First-principles data

With rev-vdW-DF2, we obtain for the band of the scissor of NH2 bonded to Si (2 modes per cell) at the reacting site before the step N-H* + SiMe2(NMe2)2 → N-SiMe(NMe2)2* + CH4 on β-Si3N4(0001) (NH2: 6.0 nm⁻², NH: 6.0 nm⁻²) (slab model with a cell area of 1.5 nm²) (remark: such values missed their lab check in r2SCAN+rVV10) an intensity-weighted ⟨ν̃_harm⟩ of 1480 cm⁻¹.